Calculated properties

Hf3ZrCo4 (R-3m), neutral vacancy on the Co sublattice (next to 5 Hf and 3 Zr), 32 atoms per supercell
functional: r²SCAN+rVV10
density of states within about 0.4 eV of the Fermi energy: 0.499 states/eV per atom
near-EF spin polarization: 57.00 %
net magnetic moment of the simulation cell (spin only): 13.06 Bohr magnetons
highest spin magnetic moment among all atomic sites: 1.473 Bohr magnetons

Y2FePt3Ge4 (P-4m2)
functional: DFT-r2SCAN
density of states within about 0.4 eV of the Fermi energy: 0.445 states/eV per atom

TiMo2S6 (Cm)
functional: rVV10
density of states within about 0.4 eV of the Fermi energy: 0.439 states/eV per atom

La2Rh3ZnSi4 (P-4m2), neutral Zn antisite on the Si site (site 1 of 3), 40 atoms per supercell
functional: DFT-HSE06
density of states within about 0.4 eV of the Fermi energy: 0.507 states/eV per atom

V2Ir3Zn (P4/mmm), Au at the Zn position, 1/4 substitution
functional: DFT-r2SCAN
density of states within about 0.4 eV of the Fermi energy: 0.845 states/eV per atom

Nb2W2S5Se3 (Pm), Te at the Se position (site 1 of 3), 1/6 substitution
functional: TM
density of states within about 0.4 eV of the Fermi energy: 0.520 states/eV per atom

Sc4Ru3Ga (R-3m), neutral vacancy on the Ru sublattice (8-fold site), 32 atoms per supercell
functional: DFT-HSE06
density of states within about 0.4 eV of the Fermi energy: 0.451 states/eV per atom

Zr4Nb2C3N3 (C2/m), neutral Nb vacancy, 36-atom cell
functional: BEEF-vdW
density of states within about 0.4 eV of the Fermi energy: 0.224 states/eV per atom

Fe3Ir (Fm-3m), neutral Fe antisite on the Ir site, 32 atoms per supercell
functional: DFT-PBEsol
density of states within about 0.4 eV of the Fermi energy: 0.869 states/eV per atom
near-EF spin polarization: 4.99 %
net magnetic moment of the simulation cell (spin only): 70.04 Bohr magnetons
highest spin magnetic moment among all atomic sites: 2.699 Bohr magnetons

Fe2Co5 (C2/m)
functional: SOGGA
density of states within about 0.4 eV of the Fermi energy: 1.311 states/eV per atom
near-EF spin polarization: -28.34 %
highest spin magnetic moment among all atomic sites: 1.883 Bohr magnetons

Sc5Ga2Si (Fmmm), neutral Ga antisite on the Sc site (14-fold site), 32 atoms per supercell
functional: DFT-r2SCAN
density of states within about 0.4 eV of the Fermi energy: 0.889 states/eV per atom

TiNbMo5 (Fmm2)
functional: DFT-PBEsol
density of states within about 0.4 eV of the Fermi energy: 0.810 states/eV per atom

HfCoGe2 (P4/nmm), W at the Hf position, 1/8 substitution
functional: r²SCAN+SOC
density of states within about 0.4 eV of the Fermi energy: 0.483 states/eV per atom

AgRh3Ni3Pt2 (Cm)
functional: DFT (LDA)
density of states within about 0.4 eV of the Fermi energy: 1.650 states/eV per atom
near-EF spin polarization: -15.94 %
highest spin magnetic moment among all atomic sites: 0.593 Bohr magnetons

HfWSi (Pnma), Ga at the W position, 1/8 substitution
functional: DFT-HSE06
density of states within about 0.4 eV of the Fermi energy: 0.320 states/eV per atom

LiAlCu6 (P4/mmm)
functional: DFT-r2SCAN
density of states within about 0.4 eV of the Fermi energy: 0.281 states/eV per atom
mixing enthalpy with respect to Pm-3m LiCu3 and Pm-3m AlCu3: -15.62 meV/atom